crystal	case	method	remark	result
step in which adsorbed CH₃CH₂C(O)CHCCHCH and adsorbed O react to give adsorbed CH₃CH₂C(O)CHCCHC and adsorbed OH on Ir(211)	-	harmonic transition-state theory on RPBE//rev-vdW-DF2	-	log10(kf/s⁻¹) at 200 °C, per site at unit coverages -4.5; log10(kf/s⁻¹) at 300 °C, per site at unit coverages -1.5; log10(kf/s⁻¹) at 400 °C, per site at unit coverages 0.7; lg(k_rev/s⁻¹) at 300 °C, site-normalised, unit coverages -1.6
CH₃CH₂CH₂(ad) → CH₃CHCH₂(ad) + H(ad) on β-Mo₂N(001) (Mo/N-terminated)	-	harmonic transition-state theory on rev-vdW-DF2	this method missed its lab check on barriers	log10(kf/s⁻¹) at 200 °C 10.3; log10(kf/s⁻¹) at 300 °C 10.8; log10(kf/s⁻¹) at 400 °C 11.1; lg(k_rev/s⁻¹) at 300 °C, site-normalised, unit coverages 5.7
CCHCHCHCHC* dissociation to 2 CHCHC* on the Si termination of Mo₃Si(110)	-	harmonic transition-state theory on r2SCAN+rVV10//rev-vdW-DF2	the same calculation in rev-vdW-DF2 missed its lab check on barriers	log10(kf/s⁻¹) at 200 °C 1.3; log10(kf/s⁻¹) at 300 °C 3.4; log10(kf/s⁻¹) at 400 °C 4.8; lg(k_rev/s⁻¹) at 300 °C, site-normalised, unit coverages -2.9
the reaction BBB* → B2* + B* on Ru(10-15)	-	harmonic transition-state theory on optB88-vdW//rev-vdW-DF2	the same calculation in rev-vdW-DF2 missed its lab check on barriers	log10(kf/s⁻¹) at 200 °C 5.9; log10(kf/s⁻¹) at 300 °C 7.1; log10(kf/s⁻¹) at 400 °C 7.9; lg(k_rev/s⁻¹) at 300 °C, site-normalised, unit coverages 8.9
Ti(NH)F₂ + H → Ti(NH)F + HF reaction with all species adsorbed on N/Ti-terminated TiN(100)	-	harmonic transition-state theory on rev-vdW-DF2	this method missed its lab check on barriers; freeing the products takes more than this barrier; a reactant or product has no intact minimum	log10(kf/s⁻¹) at 200 °C, per site at unit coverages -8.1; log10(kf/s⁻¹) at 300 °C, per site at unit coverages -4.4; log10(kf/s⁻¹) at 400 °C, per site at unit coverages -1.9
*HCOOH → *HCOO + *H on Rh(111) predosed with chlorine to 6.0 atoms nm⁻²	surface cell area 1.01 nm²	harmonic transition-state theory on RPBE//rev-vdW-DF2	the reactant is unbound in this method, so this means little	log10(kf/s⁻¹) at 200 °C 7.7; log10(kf/s⁻¹) at 300 °C 8.6; log10(kf/s⁻¹) at 400 °C 9.3
reaction H2* → 2 H* on Al-terminated θ-CuAl2(001) precovered with 9.6 Cl per nm²	surface cell area 1.46 nm²	harmonic transition-state theory on rev-vdW-DF2	this method missed its lab check on clean surfaces' barriers; the surface itself rearranges; the layer has a lower arrangement that the search missed; the saddle has no imaginary mode on a rigid slab; may include a further rebuilding of the surface; DFT didn't follow the whole path	log10(kf/s⁻¹) at 200 °C 0.4; log10(kf/s⁻¹) at 300 °C 2.1; log10(kf/s⁻¹) at 400 °C 3.3; lg(k_rev/s⁻¹) at 300 °C, site-normalised, unit coverages 1.6
Al(Me-amd)(C₂H₅)* → Al(C₂H₅)* + Me-amd* on Al/Ir-terminated IrAl(110)	Me-amd: N,N'-dimethylacetamidinate	harmonic transition-state theory on r2SCAN+rVV10//rev-vdW-DF2	the same calculation in rev-vdW-DF2 missed its lab check on barriers; the saddle has no imaginary mode on a rigid slab	log10(kf/s⁻¹) at 200 °C 10.3; log10(kf/s⁻¹) at 300 °C 10.8; log10(kf/s⁻¹) at 400 °C 11.2; lg(k_rev/s⁻¹) at 300 °C, site-normalised, unit coverages 9.4